First-principles data

Calculations on antipolar orthorhombic (Pbca) ZrO2 with La on 6.25% of the cation sites, Y on 6.25% of the cation sites and compensating vacancies on 3.12% of the O sites (stress-free, one quasi-random Zr28La2Y2O62 cell) with r²SCAN (remark: not checked against measurements; the polar phase is strongly distorted) yield an energy relative to the polar Pca21 phase of 2.1 meV per formula unit.
With HSE, we obtain for tungsten on a lattice site in germanium (most favourable atomic arrangement for each defect charge) a change in formation energy at a hydrostatic volume change of -1.5% (charge 0) of 34 meV, a change in formation energy at a hydrostatic volume change of +1.5% (charge 0) of -32 meV, a change in formation energy at -2% biaxial strain in the (001) plane in the most favourable orientation (charge 0) of 41 meV, a change in formation energy at +2% biaxial strain in the (001) plane in the most favourable orientation (charge 0) of -67 meV, a change in formation energy at -1% strain under uniaxial stress along [110] in the most favourable orientation (charge 0) of 11 meV and a change in formation energy at +1% strain under uniaxial stress along [110] in the most favourable orientation (charge 0) of -16 meV.